Calculated properties

Crystal & Space group & System & experiment & Method & Remark & Result \\
\hline
Ba$_{3}$O$_{13}$V$_{4}$ & C2/c, #15 & - & - & r²SCANh & - & net magnetization 0.00 μB per atom \\
NiO$_{4}$Os & Cmmm, #65 & - & - & DFT (r2SCAN) & - & E$_{f}$ -1.17 eV per atom \\
Al$_{2}$BiSb & P-4m2, #115 & - & - & r²SCAN+rVV10 & - & K$_{0}$ 52 GPa \\
VCoB3 & Cmcm & (131) surface, no spin & - & DFT (r2SCAN) & - & γ$_{surf}$ 2.46 J/m2 \\
MnNiAs & Pnma & - & - & DFT (r2SCAN) & - & largest atom-resolved magnetic moment 3.92 μ_B; spontaneous magnetization 1.12 T; unsigned degree of spin polarisation at E$_{F}$ 79 %; min(E$_{non}$-FM) − E$_{FM}$ 19 meV per magnetic atom \\
C$_{2}$Hf$_{4}$NZn & R-3m, #166 & - & - & DFT (r2SCAN) & - & computed E$_{gap}$ 0.00 eV \\
NaFe2Mo3O12 & P-1 & - & - & r²SCAN+U & - & E$_{f}$ -1.92 eV per atom \\
CaCu$_{2}$O$_{4}$ & I4$_{1}$/a, #88 & - & - & r²SCAN+rVV10 & - & modulus of rigidity 61 GPa; E-modulus 159 GPa \\
Cu5Si2 & Cmcm & - & - & DFT (r2SCAN) & - & mass per unit volume 7.11 g/cm3; decomposition energy ΔE$_{d}$ (compound minus competing phases) 117 meV atom⁻¹; E$_{coh}$ 4.07 eV per atom; density of states at the Fermi level 0.33 per eV per atom \\
O$_{4}$PdSc$_{2}$ & I4/mmm, #139 & gap: HSE06 & - & an index that was given by hand & with an index that was given by hand & two-pitch best-focus delta of the mask 17.4 nm; thickness needed to block 193 nm light to OD 3 70 nm; dense L/S contrast of the mask 99.8 %; thin-film refractive index (n) at λ = 193 nm 5.90; film k at 193 nm 1.28 \\
HfZrMo4 & F-43m & - & - & DFT (r2SCAN) & - & E$_{f}$ -0.15 eV per atom \\
Sr3P4 & Fdd2 & - & - & BSE on r²SCAN & - & P K-edge XLD 0.26 Mb; energy of the first P K-edge peak below the conduction band minimum (BSE) 0.1 eV \\
AlGeO$_{3}$ & P-31m, #162 & - & - & DFT (r2SCAN) & - & phononic thermal conductivity κ$_{ph}$ parallel to the crystallographic a axis at 300 K from the BTE at the r2SCAN level 50.61 W m-1 K-1; κ$_{ph}$(300 K) parallel to b from the Peierls–Boltzmann equation at the r²SCAN level 50.61 W m-1 K-1; κ$_{L}$ along c at 300 K (r2SCAN-BTE) 33.20 W m-1 K-1; phonon mean free path at 50% cumulative lattice thermal conductivity at 300 K (BTE, r2SCAN) 208.8 nm; directionally averaged lattice thermal conductivity κ$_{l}$ at 300 K for a monoisotopic composition (Peierls–Boltzmann equation, r2SCAN) 46.49 W m-1 K-1; r2SCAN BTE 4ph share of heat-carrying phonon scattering at T = 300 K 1.6 % \\
Co$_{3}$Ho$_{2}$Tm$_{2}$ & R-3m, #166 & - & - & Meep, on r²SCAN & - & dense L/S contrast of the mask 93.1 %; two-pitch best-focus delta of the mask 9.8 nm \\
delta-NiIn & Pm-3m & - & - & r²SCAN, at 300 K with vibrations & - & r2SCAN volume at 300 K including vibrational effects 15.36 Å³/atom \\
Ge$_{4}$S$_{6}$Si & Cc, #9 & - & - & AMSET (on r²SCAN's bands) & - & photodiode electron mobility μ$_{n}$ 10.8 cm²/Vs; hole mobility in the photodiode 7.3 cm²/Vs \\
Al$_{4}$MnS$_{8}$Zn & P-4, #81 & - & - & r²SCAN+rVV10 & - & net magnetization 0.00 μB per atom \\
CrNaO$_{2}$ & P6$_{3}$/mmc, #194 & - & - & Boltzmann equation in r²SCAN+U & - & coherence fraction κ$_{C}$/κ$_{L}$ at 300 K (r2SCAN+U, BTE) 0.69 %; average phonon linewidth-to-frequency ratio at 300 K from the Boltzmann transport equation with r2SCAN+U 0.98 % \\
AlFeMn & P6$_{3}$/mmc, #194 & - & - & DFT (r2SCAN) & metallic, and in good metals electrons carry most of the heat & Debye velocity v$_{D}$ 4.36 km s⁻¹; longitudinal sound velocity along the fastest direction 7.39 km s⁻¹; min. single-crystal sound speed (all directions) 3.40 km s⁻¹; longitudinal acoustic impedance of the polycrystalline aggregate 38.2 MRayl; Cahill–Watson–Pohl κ$_{L}$,min at T = 300 K 1.19 W m-1 K-1 \\
Cu$_{2}$S$_{3}$SiTeZn & Cm, #8 & - & - & derived from AMSET without the carriers' screening of phonons (r²SCAN's bands fitted to HSE06's, with spin-orbit coupling), and from the phonons' Boltzmann equation (r²SCAN) & - & peak p-type ZT at 600 K with the lattice thermal conductivity scaled from 300 K 0.38 \\
Ag$_{2}$Se$_{4}$SiSr & I222, #23 & - & - & an independent-particle absorption spectrum (r²SCAN+rVV10, shifted to HSE06's gap) & - & computed energy of the absorption threshold above the fundamental gap 1.38 eV; refractive-index anisotropy at 589 nm 0.307; n(589 nm) 2.84 \\
Co$_{4}$GaMn$_{3}$ & I4/mmm, #139 & - & - & r²SCAN+DMFT at 600 K with a fixed double counting & - & change in resistivity ρ on lowering the assumed scattering rate from Γ to Γ/10 3 %; DMFT power factor in the paramagnetic state at 600 K 1.4 μW/(cm K²); DMFT-calculated κ$_{el}$ at 600 K 9.42 W m-1 K-1 \\
D023 Al$_{3}$Zr & I4/mmm, #139 & - & Young's modulus = 196 GPa (tetragonal) & DFT (r2SCAN) & - & modulus of rigidity 92 GPa; E-modulus 215 GPa \\
AlSr$_{2}$ & C2/m, #12 & - & - & optB86b-vdW & - & E$_{f}$ -0.13 eV per atom \\